- K2RuF6 (space group P-3m1): r²SCAN volume 15 Å³ per atom
- monoclinic K<sub>2</sub>TeBr<sub>4</sub>I<sub>2</sub> (space group C2/m), -2% biaxial strain in the (010) plane: HSEsol calculated smallest direct gap 2.696 eV
- trigonal Hg<sub>3</sub>Zn<sub>3</sub>SSe<sub>5</sub> (space group P3m1): MACE-MPA-0 (machine-learned potential) formation energy -0.4 eV per atom
- rhombohedral Ga<sub>5</sub>N<sub>3</sub>P<sub>2</sub> (space group R3m): HSE06 calculated band gap 0.0 eV